Compound  Space group  Theory  Bulk modulus K [GPa]
WMn₃B₄  Pm, No. 6  r²SCAN  255
K2NiF5  Pnma  r2SCAN+U  43
NaB₁₂  Fm-3m, No. 225  r²SCAN  195
ZnCoS₂  R3m, No. 160  r2SCAN+rVV10  78
TiMo₂C₂  P-3m1, No. 164  r²SCAN  283
CaSc₂Se₃  P-3m1, No. 164  r²SCAN  73
zinc-blende GeSi  -  r2SCAN+rVV10  86
AlBS₃  Cc, No. 9  r²SCAN  53
V₄CN₃  P-6m2, No. 187  r²SCAN  336
Ba₂SrOs₃Ir₃B₆  I-4m2, No. 119  r²SCAN  103
TlCuCdSiS₄  P3₁, No. 144  r²SCAN  54
CuAlGe₂P₄  I-4, No. 82  r2SCAN+rVV10  95
LuPt₂Ga₂  P-3m1, No. 164  r²SCAN  129
PaNb₃O₁₀  P6/mmm, No. 191  r2SCAN+rVV10  223
Y₃Sb₂Te  Immm, No. 71  r2SCAN+rVV10  67
Na3NdCl6  R3  r2SCAN+rVV10  25
Pb₂Si₃O₆(TeO₃)₂  P2₁3, No. 198  r²SCAN  63
TaNbO₄  Cmmm, No. 65  r²SCAN  261
Zr₄N₅  I4/m, No. 87  r²SCAN  211
tungsten telluride  Pnma, No. 62  r²SCAN  30
Mg₆HfN₂  P-3m1, No. 164  r²SCAN  70
CdZnAsI  Pna2₁, No. 33  r2SCAN+rVV10  35
Ba4CaTiNb2O12  Fd-3m  r²SCAN  142
La₃RuON₄  I4/mcm, No. 140  r2SCAN+rVV10  143